Simulation summary

## subsurface interstitial H under the Mo(111) surface, 1.9 H atoms/nm², most stable site 2.15 to 4.3 Å deep
rev-vdW-DF2 results
H local vibrational mode (LVM) frequency, lowest of three, host frozen: 1012 cm⁻¹
H vib. freq. (fixed host, 2nd highest of 3 modes): 1472 cm⁻¹
ν_max(H) (highest of 3 modes, fixed host): 1501 cm⁻¹

## subsurface interstitial H under the Ru(10-10) surface, the most weakly bound atom of an adsorbed layer of 14.4 H atoms/nm² (10 per cell), with the others left on the surface, most stable site up to 2.15 Å deep
rev-vdW-DF2 results
H local vibrational mode (LVM) frequency, lowest of three, host frozen: 830 cm⁻¹
H vib. freq. (fixed host, 2nd highest of 3 modes): 913 cm⁻¹
ν_max(H) (highest of 3 modes, fixed host): 962 cm⁻¹

## saddle-point configuration for an inward H hop at the (Si,Ti)-terminated Ti₅Si₃(0001) surface, 10.4 H/nm² (5/cell), weakest-bound adatom, surface ↔ subsurface (≤ 2.15 Å deep), most stable site of each, rest on the surface
rev-vdW-DF2 results
remark: the highest saddle may be that of a move along the surface; the saddle leads to a state with another adatom moved
frozen-host vibration frequency of the hydrogen atom for the softer of its two modes transverse to the path: 963 cm⁻¹
H vibrational frequency (higher of two transverse modes, frozen lattice): 1488 cm⁻¹

## the transition state for diffusion of H into the Al/Ru-terminated RuAl(110) surface, the most weakly bound atom of an adsorbed layer of 10.5 H atoms/nm² (8 per cell), with the others left on the surface, between its most stable site up to 2.15 Å deep and that 2.15 to 4.3 Å deep
rev-vdW-DF2 results
frozen-host vibration frequency of the hydrogen atom for the softer of its two modes transverse to the path: 1329 cm⁻¹
H vibrational frequency (higher of two transverse modes, frozen lattice): 1539 cm⁻¹

## an extra H atom in amorphous Ti47N33O20, in one cell, at the most stable site, with nearby atoms Ti 1.80, Ti 1.82, Ti 1.93 Å away
DFT-r2SCAN results
remark: a learned potential made the glass
ν_min of the three H modes (host fixed): 820 cm⁻¹
intermediate of the three vibrational eigenfrequencies of the H atom in a static host: 1425 cm⁻¹
hydrogen vibrational wavenumber in the fixed host (highest of three modes): 1609 cm⁻¹

## the transition state for diffusion of H into the Si/Ti-terminated TiSi(210) surface, axes b < c < a, 1.0 H atoms/nm², between its most stable site on the surface and that up to 2.15 Å deep
rev-vdW-DF2 results
frozen-host vibration frequency of the hydrogen atom for the softer of its two modes transverse to the path: 1149 cm⁻¹
H vibrational frequency (higher of two transverse modes, frozen lattice): 1820 cm⁻¹

## H_i in the subsurface of the TiN(100) face, 1.4 H nm⁻², minimum-energy subsurface site no deeper than 2.15 Å
rev-vdW-DF2 results
H local vibrational mode (LVM) frequency, lowest of three, host frozen: 866 cm⁻¹
H vib. freq. (fixed host, 2nd highest of 3 modes): 1255 cm⁻¹
ν_max(H) (highest of 3 modes, fixed host): 2681 cm⁻¹

## subsurface interstitial H under the Ni/Si-terminated NiSi(010) surface, axes b < a < c, the most weakly bound atom of an adsorbed layer of 10.4 H atoms/nm² (6 per cell), with the others left on the surface, most stable site 2.15 to 4.3 Å deep
rev-vdW-DF2 results
H local vibrational mode (LVM) frequency, lowest of three, host frozen: 614 cm⁻¹
H vib. freq. (fixed host, 2nd highest of 3 modes): 675 cm⁻¹
ν_max(H) (highest of 3 modes, fixed host): 1066 cm⁻¹